Calculated properties

According to DFT-HSE06, Cd2CoPtN [P4/mmm, #123] has an electronic density of states near the Fermi level (within about 0.2 eV) of 0.241 states/eV per atom, a G_Hill of 35.27 GPa, a Hill-averaged Young's modulus of 97.07 GPa, a second-order elastic constant C11 of 169.9 GPa, a second-order elastic constant C12 of 69.99 GPa and a second-order elastic constant C13 of 89.04 GPa. At the DFT-HSE06 level, HfAu8 [I4/mmm, #139] shows an electronic density of states near the Fermi level (within about 0.2 eV) of 0.362 states/eV per atom. At the r2SCAN+SOC level, HfGe3 [Cmcm] shows an electronic density of states near the Fermi level (within about 0.2 eV) of 0.269 states/eV per atom. According to MS-PBEl, La2LuNiAl3Ge2 [Amm2, #38] (+1% [010] uniaxial strain) has an electronic density of states near the Fermi level (within about 0.2 eV) of 0.479 states/eV per atom. At the DFT-r2SCAN level, Zr4TaN4 [I4/m, #87] shows an electronic density of states near the Fermi level (within about 0.2 eV) of 0.282 states/eV per atom. At the DFT-PBEsol level, La2Pt3Pd4 [Fmmm, #69] shows an electronic density of states near the Fermi level (within about 0.2 eV) of 0.492 states/eV per atom. According to DFT-PBEsol, Hf4MgC2As [P-6m2] (+1.6% uniaxial strain along [0001]) has an electronic density of states near the Fermi level (within about 0.2 eV) of 0.626 states/eV per atom, an E_strained − E_unstrained of 2.138 meV per atom and a σ (uniaxial, tension positive) of 2.776 GPa. At the DFT-r2SCAN level, β′-TiCu4 ((001) plane strained biaxially by +4.5%, remaining dimensions unchanged) shows an electronic density of states near the Fermi level (within about 0.2 eV) of 0.504 states/eV per atom and an average in-plane stress (σ_xx + σ_yy)/2 (tensile > 0) of 11.43 GPa.